Calculated properties

We ran DFT (PBEsol) on the neutral point defect V_Cu (next to 8 Ag and 4 Cu) in monoclinic Ag₅Cu₃ (Cm, monoclinic) (calculated in a cell of 32 atoms) and found that its electronic DOS in a window of about ±0.4 eV centered on the Fermi energy is 0.288 states/eV per atom. When the point defect Sc_Y in tetragonal Y₂Pt₃AlSi₄ (P4̄m2, tetragonal) (1 in every 8 substituted) is calculated with r2SCAN+SOC, the electronic DOS in a window of about ±0.4 eV centered on the Fermi energy is 0.266 states/eV per atom. We ran DFT (PBEsol) on SrLaNiO4 (I4mm) and found that its electronic DOS in a window of about ±0.4 eV centered on the Fermi energy is 0.194 states/eV per atom and its largest atomic spin magnetic moment is 0.000 μ_B. When the point defect Sb_Sn in hexagonal GeSi₂C₂Sn (P6₃mc, hexagonal) (1 in every 8 substituted) is calculated with DFT (r2SCAN), the electronic DOS in a window of about ±0.4 eV centered on the Fermi energy is 0.162 states/eV per atom. We ran DFT-LDA on trigonal La₃Pd₂NiSn₃ (P31m, trigonal) and found that its electronic DOS in a window of about ±0.4 eV centered on the Fermi energy is 0.429 states/eV per atom. When monoclinic ordered Hf₂.₅Ti₁.₅Mo₃ (Pm, monoclinic) is calculated with HISS, the electronic DOS in a window of about ±0.4 eV centered on the Fermi energy is 0.774 states/eV per atom. When the neutral point defect V_Zn in rhombohedral Sc₄IrCu₂Zn (R3̄m, rhombohedral) (calculated in a cell of 32 atoms) is calculated with DFT (PBEsol), the electronic DOS in a window of about ±0.4 eV centered on the Fermi energy is 0.738 states/eV per atom. When trigonal TaSi₄C₅ (P3m1, trigonal) is calculated with r2SCAN-L, the electronic DOS in a window of about ±0.4 eV centered on the Fermi energy is 0.190 states/eV per atom. We ran hybrid DFT (HSE06) on the point defect Pt_Pd (next to 12 Pd) in tetragonal CoPd₃ (P4/mmm, tetragonal) (1 in every 24 substituted) and found that its electronic DOS in a window of about ±0.4 eV centered on the Fermi energy is 0.344 states/eV per atom, its spin polarization near EF is -21.82 %, its net spin magnetic moment per cell is 24.69 μ_B and its largest atomic spin magnetic moment is 2.448 μ_B. When cubic TiRuCoGe (F4̄3m, cubic) is calculated with DFT-LDA, the electronic DOS in a window of about ±0.4 eV centered on the Fermi energy is 0.764 states/eV per atom, the spin polarization near EF is 26.05 % and the largest atomic spin magnetic moment is 0.716 μ_B. When the point defect Sn_Ta (site 1 of 2) in tetragonal HfTa₂MoC₄ (I4̄m2, tetragonal) (x_Sn = 6.25%) is calculated with EV93, the electronic DOS in a window of about ±0.4 eV centered on the Fermi energy is 0.350 states/eV per atom. We ran AM05 on Ru4Co4Cu8Al15Cd (I4mm) and found that its electronic DOS in a window of about ±0.4 eV centered on the Fermi energy is 0.359 states/eV per atom and its largest atomic spin magnetic moment is 0.011 μ_B.